Simulation summary

Task: estimate the HSE result for the Al-N pair (AlIn–NO) in c-In<sub>2</sub>O<sub>3</sub> (charge +2, spin 1/2, on the In site with 6 O at a mean 2.19 Å, about C1 symmetry, nucleus: In with 6 O at 2.13 to 2.36 Å, 3.34 Å from the atom with the most spin) (remark: the isotropic part lacks core polarization).
Answer: principal ¹¹⁵In hyperfine value (smallest in size) 71.5 MHz, principal ¹¹⁵In hyperfine value (middle in size) 72.1 MHz and principal ¹¹⁵In hyperfine value (largest in size) 93.9 MHz

Q: What does HSE give for the Mg-W pair (MgZn–WIn) in InGaZnO<sub>4</sub> in P2/m (Ga and Zn ordered in rows, charge +2, spin 1/2, on the In site with 6 O at a mean 2.19 Å, about C1 symmetry, nucleus: In with 6 O at 2.13 to 2.31 Å, 3.33 Å from the atom with the most spin) (remark: sensitive to the k-mesh; the isotropic part lacks core polarization)?
A: The principal ¹¹⁵In hyperfine value (smallest in size) is 38.6 MHz, the principal ¹¹⁵In hyperfine value (middle in size) is 38.9 MHz and the principal ¹¹⁵In hyperfine value (largest in size) is 40.6 MHz.

Q: What does HSE give for In on P's site in zinc-blende InP in F-43m (charge +1, spin 3/2, about Td symmetry, nucleus: In with 4 In at 2.84 to 2.85 Å, part of the defect and with the most spin) (remark: the isotropic part lacks core polarization)?
A: The principal ¹¹⁵In hyperfine value (smallest in size) is -233 MHz, the principal ¹¹⁵In hyperfine value (middle in size) is -233 MHz and the principal ¹¹⁵In hyperfine value (largest in size) is -233 MHz.

Q: What does HSE give for the F-In pair (FN–InGa) in wurtzite GaN (charge +1, spin 1/2, about Cs symmetry, nucleus: In with 3 N at 2.12 Å, part of the defect and with the most spin) (remark: this charge is never the stable one; the isotropic part lacks core polarization)?
A: The principal ¹¹⁵In hyperfine value (smallest in size) is 3304 MHz, the principal ¹¹⁵In hyperfine value (middle in size) is 3308 MHz and the principal ¹¹⁵In hyperfine value (largest in size) is 3670 MHz.